{"formula": "Ir2FeAl", "sg": "P4/mmm", "case": "193Ir Mössbauer spectrum", "xc": "r2SCAN", "isomeric shift of iridium referred to Ir metal [mm/s]": -0.32}
{"formula": "AgZn₃Ga₃ intermetallic", "sg": "P6₃/m", "xc": "r2SCAN", "Im ε_inter at ħω = 3 eV": 6.5, "Im ε_inter at ħω = 5 eV": 1.6}
{"formula": "C₁₂H₁₆N₄NiO₄S", "sg": "C2/c", "xc": "r²SCAN+rVV10", "density-of-states mass of conduction electrons [m_0]": 4.0, "effective density of states for electrons at T = 300 K [cm^-3]": 2e+20, "energy difference from the first conduction band to the next with the same spin [eV]": 0.00, "separation between the spin-up and spin-down conduction band minima [eV]": 0.70, "mh* [m_0]": 9.2, "m*_DOS,h [m_0]": 5.3}
{"formula": "yttrium gallium carbide Y₃GaC", "sg": "Imma", "xc": "r2SCAN", "solar absorptivity of the opaque material [%]": 53, "visible transmittance T_vis at a film thickness of 10 nm [%]": 31, "hyperbolic spectral bandwidth Δ(ħω) [eV]": 0.00, "average interband dielectric loss factor ε″ over the 800–2500 nm band": 18}